Simulation summary

| Formula | Space group | System | measured | Functional | Remark | Result |
|---|---|---|---|---|---|---|
| beta-Ga2O3 | C2/m | (100) surface, 17.9 Å film | bulk Ga2O3 (β, monoclinic, C2/m): smallest direct gap 4.76 eV | PBE+D3 | - | theoretical smallest direct gap 2.291 eV |
| trigonal ordered PtTe<sub>1.75</sub>S<sub>0.25</sub> | #143 | - | - | rVV10 | - | density of states within about 0.4 eV of the Fermi level 0.409 states/eV per atom |
| trigonal W<sub>3</sub>NbS<sub>7</sub>Se | #156 | - | - | r2SCAN+D3(BJ) | - | density of states within about 0.4 eV of the Fermi level 0.202 states/eV per atom |
| CsGaS<sub>2</sub>-mC16(0 0 1) | - | film 13.8 angstroms in thickness | - | PBE | - | electron affinity 2.59 eV |
| TaNb2CN2 | Immm | (010) surface, 8.8 Å film | - | LDA | - | work function 3.69 eV |
| hcp Sr | P63/mmc | (10-10) surface, 7.2 Å film | - | PBE | doubtful: it includes the strain energy of another functional's geometry | surface energy 0.36 J/m2 |
| trigonal ordered W<sub>0.25</sub>Mo<sub>0.75</sub>N | #164 | vanadium at the tungsten position, 1 in every 4 substituted | - | RPBE | doubtful: it includes the strain energy of another functional's geometry | substitution energy -2.04 eV |
| wurtzite CdTe(10-10) | - | film 8.1 angstroms in thickness | CdTe (F-43m): ionisation energy 5.8 eV | PBEsol+D3(BJ) | - | ionization potential 5.39 eV |